Computed values

bare Mo(110) versus 4H-SiC(0001), with one H on each top Si atom, initial uptake of MoOCl4 with no inhibitor, precursor at 10 Pa | transition-state theory on optB88-vdW//r2SCAN+rVV10 (no better than guessing on published processes) (remark: r2SCAN+rVV10 missed its lab check on sticking probabilities; first steps on ideal surfaces, not a film's selectivity; the limits are for a further step that takes 1 s or no time; this approach missed its lab check on selectivity; uptake on Mo(110) may be too high) | lower limit of log10 of the uptake rate on Mo(110) over that on H-terminated SiC (400 °C) 13.3 | lower limit of log10 of the uptake rate on Mo(110) over that on H-terminated SiC (550 °C) 11.7 | upper limit of log10 of the uptake rate on Mo(110) over that on H-terminated SiC (400 °C) 14.9 | upper limit of log10 of the uptake rate on Mo(110) over that on H-terminated SiC (550 °C) 15.2